Computed values

crystal & case & theory & remark & result \\
\hline
amorphous SiO2 with 4.1 OH per nm² & reaction O-[C3H9Si]* + Hf(OiPr)4 → O-Hf(OiPr)3* + [C3H9Si]OiPr (Hf(OiPr)4 = tetraisopropoxohafnium) at a full inhibitor layer of (dimethylamino)trimethylsilane (bound by SiMe3(NMe2) + H* → SiC3H9* + C2H7N; 2.8 per nm²), less one molecule per cell,, 1.45 nm² cell, gas at 10 Pa & transition-state theory on HSE06-D3(BJ)//r²SCAN+rVV10 & not checked against measurements; crowded by its periodic images; from a constrained structure, not a true saddle; one patch of a glass that a learned potential made; the slab has a lower form; the top may be a constrained point on the way into the layer; with estimated vibrations & log10 of the rate constant of the reaction from the adsorbed state in s⁻¹ (250 °C) 4.3 \\
a-InGaZnO$_4$ model prepared by cooling at 3 K/ps & O atom (bonded to 3 In and 1 Ga; 3.07 Å from the defect) at an O vacancy holding one H (charge +1; as H on metal; the missing O was bonded to 2 In and 1 Zn; nearest metals Zn at 2.1 Å, In at 2.1 Å, In at 2.1 Å, Ga at 3.0 Å and Zn at 3.5 Å) & DFT-r2SCAN & not checked against measurements; a learned potential made the glass; without the cell's charged background, about 0.2 eV higher per unit of positive charge; with the core hole its sign may differ & initial-state O 1s binding-energy shift (relative to its element's mean in the defect-free film) 0.35 eV; initial-state O 1s binding-energy shift (relative to the same atom without the defect) 0.11 eV \\